DFT results

Q: What does PBEsol ΔSCF on r²SCAN geometries give for interstitial Ta in α-Al2O3 (R-3c) (charge +3, atom: Al with 3 O at 1.76 Å, 2.5 Å from the defect) (remark: such values missed their lab check, which had only other elements; less sure, as charge may have moved towards the hole)?
A: The ΔBE(Al 2p) vs. defect-free bulk is -0.39 eV.

Q: What does HSE06 ΔSCF give for an Al atom (bonded to 6 O at 1.92 to 2.01 Å; 1.0 Å into the amorphous Al2O3 from the interface) in a stack of orthorhombic Hf0.5Zr0.5O2(100) on amorphous Al2O3 (remark: atoms' shifts narrowly missed their lab check; one small model of the interface; the alloy is an ordered stand-in; the frozen core made Al's shifts 12% off in test molecules)?
A: The Al 2p CLS vs. mean BE inside a-Al₂O₃ is 0.25 eV.

Task: estimate the r²SCAN ΔSCF result for a Nᵢ center in AlN (aluminium nitride) (charge +3, atom: Al with 5 N at 1.84 to 2.32 Å and 3 Al at 2.59 to 2.60 Å, 2.3 Å from the defect) (remark: such values missed their lab check, which had only other elements).
Answer: ΔBE(Al 2p) vs. defect-free bulk 1.76 eV, Al 2p initial-state CLS vs. defect-free bulk 1.84 eV and core-hole screening component of the aluminum 2p XPS chemical shift vs. the defect-free crystal -0.08 eV

Q: What does HSE06 ΔSCF give for an Al atom (bonded to 3 O at 1.81 to 1.84 Å and 1 Hf at 2.90 Å; 1.6 Å from the defect's centre; 1.2 Å into the amorphous Al2O3 from the interface) at an O vacancy (charge 0; 0.5 Å into the amorphous Al2O3 from the interface) in a stack of amorphous HfO₂/amorphous Al₂O₃ heterostructure (remark: atoms' shifts narrowly missed their lab check; one small model of the interface; the frozen core made Al's shifts 12% off in test molecules)?
A: The Al 2p core-level shift relative to the same atom in the defect-free structure is -1.24 eV.

Task: estimate the PBEsol ΔSCF on r²SCAN geometries result for an Al atom (bonded to 1 O at 1.90 Å and 7 Ti at 2.73 to 3.10 Å; in the electrode's outer plane) in a stack of monoclinic HfO₂(001) film with Ti₃AlC(001) top and bottom electrodes (remark: atoms' shifts narrowly missed their lab check; one small model of the interface; the stack's own moments are left out; the frozen core made Al's shifts 12% off in test molecules).
Answer: XPS binding-energy shift of Al 2p referenced to the average line in the electrode's interior 0.69 eV, ΔEB(Al 2p, initial state) relative to the electrode interior mean 0.68 eV and final-state (screening) contribution to the Al 2p binding-energy shift, referenced to the electrode-interior average 0.01 eV

Q: What does PBEsol ΔSCF on HSE06 geometries give for an Al atom (bonded to 4 N at 1.89 to 1.91 Å; 5.8 Å into the Al0.25Ga0.75N from the interface at the metal face (0001) of Al0.25Ga0.75N) in a stack of slab of Al₀.₂₅Ga₀.₇₅N with Si₃N₄-covered polar faces (remark: atoms' shifts narrowly missed their lab check; one small model of the interface; the frozen core made Al's shifts 12% off in test molecules)?
A: The ΔEB(Al 2p) referenced to the average line position inside the Al₀.₂₅Ga₀.₇₅N is -0.01 eV, the Al 2p core-level shift in the initial-state approximation, referenced to the mean line inside the Al₀.₂₅Ga₀.₇₅N is -0.01 eV and the final-state screening component of the Al 2p XPS shift from the mean line in the bulk-like region of the Al₀.₂₅Ga₀.₇₅N is 0.00 eV.

Q: What does PBEsol ΔSCF on r²SCAN geometries give for the Al_Ga–Li_Zn complex in InGaZnO₄ (indium gallium zinc oxide) (P2/m) (Ga and Zn ordered in rows, charge -1, atom: Al with 5 O at 1.80 to 1.98 Å, part of the defect) (remark: such values missed their lab check, which had only other elements)?
A: The Al 2p core-level binding energy shift relative to substitutional Al on the Ga site in charge state 0 is -0.45 eV.

Task: estimate the PBEsol ΔSCF on HSE06 geometries result for an Al atom (bonded to 5 O at 1.82 to 1.93 Å; 2.3 Å from the defect's centre; 4.2 Å into the amorphous Al2O3 from the interface at the N face (000-1) of GaN) at interstitial H (charge +1; 3.5 Å into the amorphous Al2O3 from the interface at the N face (000-1) of GaN) in a stack of Al₂O₃/GaN(0001) interface (remark: atoms' shifts narrowly missed their lab check; one small model of the interface; the glass has partly ordered; includes a wider rearrangement of the stack; the frozen core made Al's shifts 12% off in test molecules).
Answer: Al 2p core-level shift relative to the same atom in the defect-free structure 0.19 eV, Al 2p core-level shift in the initial-state approximation, with respect to the same atom in the absence of the defect 0.14 eV and final-state contribution to the Al 2p core-level shift relative to the same atom without the defect 0.05 eV

Task: estimate the HSE06 ΔSCF result for an Al atom (bonded to 3 O at 1.73 to 1.79 Å; 1.9 Å from the defect's centre; 4.6 Å into the amorphous Al2O3 from the interface at the Ga face (0001) of Al0.25Ga0.75N) at an O vacancy (charge +1; spin moment 1 μB; 4.8 Å into the amorphous Al2O3 from the interface at the Ga face (0001) of Al0.25Ga0.75N) in a stack of Al₂O₃/Al₀.₂₅Ga₀.₇₅N(0001) interface (remark: atoms' shifts narrowly missed their lab check; one small model of the interface; the glass has partly ordered; the mean of any spin-split line; atoms move off their sites; the frozen core made Al's shifts 12% off in test molecules; includes this model's interface dipole).
Answer: Al 2p binding energy minus its average over interior sites of the Al₀.₂₅Ga₀.₇₅N without the defect 1.38 eV

Q: What does LAK ΔSCF on r²SCAN geometries give for an Al atom (bonded to 4 O at 1.80 to 1.96 Å and 2 Mo at 2.70 to 2.78 Å; 1.6 Å from the defect's centre; 2.4 Å into the amorphous Al2O3 from the electrode's outer plane) at an O vacancy (1.2 Å outside the electrode's outer plane) in a stack of Mo(110)/a-Al₂O₃/Mo(110) stack with 6.2 extra O atoms per nm² (remark: atoms' shifts narrowly missed their lab check; one small model of the interface; the stack has a lower, rebuilt form; the shift's zero is unsure by a few tenths of an eV; the frozen core made Al's shifts 12% off in test molecules)?
A: The ΔEB(Al 2p) relative to the mean EB 3 to 5.5 Å from the metal in amorphous Al₂O₃ without the defect is -1.67 eV.

Q: What does HSE06 ΔSCF on r²SCAN geometries give for Al on Si's site next to Se on Si's site in diamond cubic Si (Fd-3m) (charge +1, atom: Al with 3 Si at 2.40 to 2.41 Å and 1 Se at 2.57 Å, part of the defect) (remark: such values missed their lab check, which had only other elements; one k-point can split like atoms by about 0.3 eV)?
A: The Al 2p core-level binding energy shift relative to substitutional Al on the Si site in charge state -1 is 1.53 eV.

Q: What does r²SCAN ΔSCF on HSE06+D3(BJ) geometries give for an Al atom (bonded to 4 O at 1.71 to 1.93 Å; 2.0 Å into the amorphous Al2O3 from the interface) in a stack of SnO(001) capped with amorphous Al₂O₃ (remark: atoms' shifts narrowly missed their lab check; one small model of the interface; the frozen core made Al's shifts 12% off in test molecules)?
A: The Al 2p CLS vs. mean BE inside a-Al₂O₃ is -0.73 eV.